DFT results

With r²SCAN+rVV10 with HSE06 band edges, we obtain for P4/nmm PrOCl(001) on Pm-3m BaSnO3(100) (remark: 4f levels left out) a valence-band edge of PrOCl above that of BaSnO3 of -1.95 eV and a conduction-band edge of PrOCl above that of BaSnO3 of 1.36 eV. Calculations on ZnGeAs2(110) on a CdTe(110) substrate with r²SCAN+rVV10 with HSE06 band edges yield a valence-band edge of ZnGeAs2 above that of CdTe of 0.497 eV and a conduction-band edge of ZnGeAs2 above that of CdTe of 0.227 eV. Calculations on the CdSe(10-10)/ZrGe2 interface with r²SCAN with HSE06 band edges (remark: this method failed a lab check: a barrier's change between two contacts on one III–V crystal; this method failed a lab check: a barrier's change between two nitrides or other such compounds on Si or Ge) yield a Φ_Bn of 0.189 eV and a Φ_Bp of 1.23 eV. Calculations on the WSi2(101)/Sr3P2O8(01-15) interface, fit 2 with r²SCAN+rVV10 yield a smallest cross-interface atomic separation of 1.82 angstrom and an interface dipole of 1.78 eV.